Simulation summary

rev-vdW-DF2 run on N2H4(a) → NH2NH(a) + H(a) on Rh(111) precovered with 1.3 hexafluoroacetylacetonato ligands/nm², 1.57 nm² cell, hfac: hexafluoroacetylacetonate finished: transition-state N–H bond length for the bond being broken = 1.64 angstrom, magnitude of the imaginary frequency at the transition state in the rigid-slab approximation = 761 cm-1, net Bader charge of the adsorbate at the transition state = 0.09 e, zero-point energy correction to the forward activation energy = -0.24 eV
rev-vdW-DF2 run on rearrangement of Hf(NH2)Cl* into Hf(HCl)(NH)* on the Hf/N termination of HfN(100) finished: transition-state N–H bond length for the bond being broken = 2.75 angstrom, r(Cl···H) of the newly forming bond in the transition structure = 1.33 angstrom, magnitude of the imaginary frequency at the transition state in the rigid-slab approximation = 124 cm-1, net Bader charge of the adsorbate at the transition state = -0.34 e, zero-point energy correction to the forward activation energy = -0.19 eV